DFT results

Task: estimate the PET-OMat-S (machine-learned potential) result for a (100)-oriented surface of Ga3AsSb2 (space group I-4m2) (d_slab = 4.2 Å).
Answer: surface energy 0.38 J/m²

Q: What does rev-vdW-DF2 give for a (10-10)-oriented surface of hexagonal Pd2Ge (d_slab = 11.5 Å) (remark: doubtful: it includes the strain energy of another functional's geometry)?
A: The surface energy is 1.51 J/m².

Q: What does PBEsol give for a (0001)-oriented surface of InGaO3 (space group R-3) (d_slab = 4.7 Å)?
A: The surface energy is 1.27 J/m².

Task: estimate the PBEsol result for the (010) surface of MgSnO2 (space group P21/m) (7.1 Å film).
Answer: surface energy 0.79 J/m²

Q: What does r2SCAN give for the (100) surface of Cd5S4Se (space group Imm2) (6.2 Å film) (remark: doubtful: it includes the strain energy of another functional's geometry)?
A: The surface energy is 0.47 J/m².

Task: estimate the PET-OMat-S+D3(BJ) (machine-learned potential) result for the (110) surface of CuAlTe2 (space group I-42d) (8.5 Å film).
Answer: surface energy 0.56 J/m²

Q: What does PET-MAD-S 1.6 (machine-learned potential) give for a (110)-oriented surface of AlScN2 (space group P4/mmm) (d_slab = 4.3 Å)?
A: The surface energy is 1.27 J/m².

Q: What does PBEsol give for a (110)-oriented surface of Al2NiRh (space group P4/mmm) (d_slab = 4.1 Å)?
A: The surface energy is 1.97 J/m².